Simulation summary

## AlNiPdRh (space group F$\bar{4}$3m)
PBEsol+SOC results
DOS within ~0.2 eV of E$_{F}$: 1.207 states/eV per atom
largest local spin magnetic moment μ$_{spin}$: 0.514 μ_B
largest single-atom μ$_{orb}$ (magnitude): 0.076 μ_B

## Al$_{2}$InNP$_{2}$ (space group Imm2)
DFT-HSE06 results
electron effective mass m*: 0.19 m_e

## In5PAs2Sb2 (space group I-4m2), (100) surface, 8.8 Å film
DFT (LDA) results
theoretical energy gap: 0.6 eV

## wurtzite AlN (space group P63mc), Nb substituting for Al, 1 in 24
DFT-PBEsol results
remark: doubtful: differences from other cells or methods may come from unequal k-meshes, smearings or other settings
largest local spin magnetic moment μ$_{spin}$: 0.859 μ_B